hydrogen interstitial (H_i) in amorphous In-W oxide with In:W = 5:1, 165-atom sample no. 2
functional: r2SCAN
remark: a learned potential made the glass; the activation energy is too high, to judge by measurements on In-Ga-Zn oxides
long-range diffusion barrier relative to the most stable site, q = +1: 1.70 eV

hydrogen interstitial (H_i) in amorphous In-Si oxide with In:Si = 14:1, 152-atom sample no. 4
functional: HSE06
remark: a learned potential made the glass; the activation energy is too high, to judge by measurements on In-Ga-Zn oxides
long-range diffusion barrier relative to the most stable site, q = +1: 1.09 eV

hydrogen interstitial (H_i) in amorphous Sn-Zn oxide with Sn:Zn = 1:1, 155-atom sample no. 1
functional: HISS
remark: a learned potential made the glass; the activation energy is too high, to judge by measurements on In-Ga-Zn oxides
long-range diffusion barrier relative to the most stable site, q = +1: 1.57 eV

H interstitial in amorphous In-Sn-Zn-O (In:Sn:Zn = 4:1:1), 150-atom sample no. 3
functional: DD-PBE0
remark: a learned potential made the glass; the activation energy is too high, to judge by measurements on In-Ga-Zn oxides
long-range diffusion barrier relative to the most stable site, q = +1: 1.41 eV